Simulation summary

With r²SCAN, we obtain for Ba7PdB6O18 in R-3 an ω_max of 1340 cm⁻¹, a highest long-wavelength LO phonon frequency ωLO of 1334 cm⁻¹, an average phonon frequency of 447 cm⁻¹, a θD (from mean phonon frequency) of 857 K, a max. phononic bandgap width of 208 cm⁻¹ and a zero-point energy (ZPE) of 83.1 meV/atom.